Computed values

PBEsol on rescaled r²SCAN geometries run on Cu (#225), cleavage through a sheet of Ag on Cu sites in the (111) plane, 1 Ag per 2 primitive in-plane unit cells (planar density 9.04 × 10¹⁴ cm⁻²), electrically neutral cell, fracture plane between layers initially 2.06 Å apart (remark: not checked against measurements) finished: relaxed work of separation (both faces together) = 2.63 J/m²
r²SCAN-D4//ωB97X-D3(BJ) (ωB97X-V for some structures) run on the gas-phase ligand exchange WHCl5 + BH3 → WH2Cl4 + BH2Cl (remark: not checked against measurements) finished: transition-state enthalpy at 298 K (relative to the separated reactants, singlet path, step 2 of 2) = -69.8 kJ/mol
PBE0-D3(BJ)/SMD//B3LYP-D4 run on Si–O bond cleavage in SiF₃-OSi(OH)₃ (a cluster model of SiO₂) by H₃PO₄ in aqueous solution, A-type (associative) path, +1 explicit H2O, 1 M etchant (remark: this method missed its lab check; no saddle was found, so a constrained structure stands in for it) finished: Gibbs energy of the first transition state relative to the separated reactants (Si-O forms, 25 °C) = 14.1 kJ/mol
r2SCAN run on extra O atom at an interstitial site near the amorphous ZrO₂/amorphous SiO₂ interface, z = 0.6 Å into a-ZrO₂ (z = 0 at interface 1), nearest bonded atoms 2 O at q = +2, 2 Si and 1 Zr at q = -2, εF = ε_VBM of a-ZrO₂, μ set by molecular O₂ (remark: one site in one model; the defect moves or rebonds away from this site; not checked against measurements) finished: formation energy (charge +1) = -0.03 eV, formation energy (charge 0) = 0.70 eV
PBEsol run on (NH₂ + H)/AlN(101̄0) at full coverage (one NH₂ atop each surface Al, one H atop each surface N), band of the wag of NH2 bonded to Al (the lower in wavenumber of 2 such; 2 modes per cell) at the reacting site before the step N-H* + N-Hf(NH2)3* → (N)2Hf(NH2)2* + NH3 (earlier: HfCl4 binds at N-H and loses Cl as HCl, then NH3 replaces the grafted group's Cl with NH2, releasing HCl (three times)), supercell cross-section 0.9 nm² (remark: another conformer than in r2SCAN+rVV10) finished: harmonic wavenumber (intensity-weighted mean) = 629 cm-1
HSE06-D3//r²SCAN+rVV10 run on HBr adsorbed on bare Si(111), with adatoms and rest atoms (2×2), coverage 0.65 per nm², intact (remark: the same calculation in r2SCAN+rVV10 missed its lab check; at best metastable, as a reacted form is lower in r2SCAN+rVV10) finished: adsorption energy (negative if bound) = -0.41 eV
r²SCAN+rVV10 run on a single P adatom on Pt(100) (remark: this method missed its lab check on barriers) finished: hopping diffusion barrier in the easiest direction = 1.375 eV
HISS run on V_O + N near the interface of amorphous Al₂O₃ on single-layer WSe₂, 1.7 Å into the a-Al₂O₃ from interface 1 (remark: one site in one model; not checked against measurements) finished: passivation reaction energy (negative if exothermic) exchanging atoms with N2 molecules (Fermi level at mid-gap of monolayer WSe2) = -0.82 eV, passivation reaction energy (negative if exothermic) from NH3, releasing 3/2 H2 (Fermi level at mid-gap of monolayer WSe2) = 0.41 eV
r²SCAN on HSE06 geometries run on 3C-GaP, S_P-V_Ga associate, charge 0, spin 1, about C3v symmetry, nucleus: Ga with 4 P at 2.36 to 2.37 Å, 4.63 Å from the atom with the most spin, mean of 3 alike (remark: the isotropic part lacks core polarization; in a test radical the isotropic part was over 25% off the all-electron value) finished: isotropic ⁶⁹Ga hyperfine coupling a = -5.62 MHz, axial ⁶⁹Ga hyperfine coupling b (A∥ = a + 2b) = -0.20 MHz
HSE06 run on wurtzite ZnO (#186), Cu_Zn-Ga_Zn associate, charge +1, spin 1/2, about C1 symmetry, nucleus: O with 1 Cu at 1.92 Å and 3 Zn at 1.96 to 2.00 Å, 1.92 Å from the atom with the most spin finished: isotropic ¹⁷O hyperfine coupling a = -12.6 MHz, axial ¹⁷O hyperfine coupling b (A∥ = a + 2b) = -9.28 MHz, quadrupole coupling eQVzz/h of ¹⁷O = -0.82 MHz, field-gradient asymmetry η = 0.32, net spin on the atom (in its Voronoi cell) = 0.049 electrons, net s spin on the atom (in its PAW sphere) = 0.002 electrons
r2SCAN run on amorphous In-Zn-O with In:Zn = 5:1, O atom (bonded to 3 In; 3.72 Å from the defect) at interstitial H (charge +1; as a hydroxyl; nearest metals In at 2.4 Å, In at 2.6 Å, Zn at 2.8 Å, In at 2.8 Å and In at 2.8 Å) (remark: not checked against measurements; a learned potential made the glass; without the cell's charged background, about 0.2 eV higher per unit of positive charge; with the core hole its sign may differ) finished: initial-state O 1s binding-energy shift (relative to its element's mean in the defect-free film) = -0.01 eV, initial-state O 1s binding-energy shift (relative to the same atom without the defect) = 0.30 eV
HSE06 on r²SCAN+rVV10 geometries run on non-polar orthorhombic (Pbcn) Hf0.5Zr0.5O2 with Y on 3.12% of the cation sites and F on 1.56% of the anion sites, stress-free, one quasi-random Zr16Hf15YO63F cell (remark: not checked against measurements) finished: calculated band gap (counting any defect levels) = 6.22 eV
r²SCAN+rVV10 run on hydroxylated (0001) surface of α-Al₂O₃ at a bridging OH coverage of 15.3 nm⁻², band of the symmetric Si-Cl stretch of Cl bonded to Si (mixed with the motion of the slab's own bonds; skeletal bend at Al bonded to six O; one mode per cell) at the reacting site after the step O-H* + Si(nPr)Cl3 → O-Si(nPr)Cl2* + HCl, supercell cross-section 1.4 nm² (remark: the product may have lower forms) finished: mean length of the stretching bonds = 2.103 Å, Cartesian force constant between the bond's two atoms (along the bond) = 10.0 eV/Å²
r²SCAN+rVV10 run on hydroxylated monoclinic HfO₂(1̄11), with 2.3 terminal OH and 2.3 bridging OH per nm², reaction O-H* + Si2H6 → O-SiH3* + SiH4 (first ligand exchange), slab area 1.31 nm² per cell finished: change in the cell's outward dipole (after the step, with any gaseous product gone, from the surface before the step) = -0.08 e Å
r²SCAN with semicore states run on amorphous In-Ga-O with In:Ga = 2:1, O atom (bonded to 3 In and 1 Ga at 1.97 to 2.32 Å), undefected host, quenched structure no. 5 (remark: such values missed their lab check; a learned potential made the glass) finished: quadrupole coupling C_Q of ¹⁷O = 1.63 MHz
r2SCAN run on amorphous InGaZnO₄ cooled from the melt at 3 K/ps, In atom (bonded to 5 O; to 6 O without the defect; 1.93 Å from the defect) at an O vacancy (charge 0; the missing O was bonded to 1 In, 1 Ga and 1 Zn; nearest metals Ga at 1.6 Å, Zn at 1.6 Å, In at 1.9 Å, Ga at 3.5 Å and Ga at 3.6 Å) (remark: not checked against measurements; a learned potential made the glass; with the core hole its sign may differ) finished: initial-state In 1s binding-energy shift (relative to its element's mean in the defect-free film) = 0.62 eV, initial-state In 1s binding-energy shift (relative to the same atom without the defect) = 0.50 eV